{"compound": "titanium impurity at the CSL Σ9 (114)[1-10] symmetric tilt boundary in fcc iridium", "system": "one segregated atom for every 1.25 nm² of boundary", "method": "GGA-PBEsol", "remark": "only its sign in r2SCAN was checked against measurements; the parted cell's thin grains changed as it relaxed", "change in ideal work of separation per segregant atom, Rice-Wang thermodynamic model, segregant remaining at its as-fractured site (negative if embrittling) [eV]": 0.52}
{"compound": "the aqueous conversion of [Ta(C4H3O6)(OH)4]²⁻ (distorted octahedral, singlet, ligand bound by 1 alcohol O and 1 carboxyl O, protonated at alcohol O) to [TaO(C4H3O6)(OH)2]²⁻ (octahedral, singlet, ligand bound by 1 alcohol O and 2 carboxyl O, protonated at alcohol O)", "system": "balanced by liquid water; ligand, in any protonation state: L-tartrate", "method": "ωB97M-V/SMD//B3LYP-D4 with no outer waters", "remark": "not checked against measurements", "standard Gibbs energy change at 25 °C [kJ mol⁻¹]": -9.4}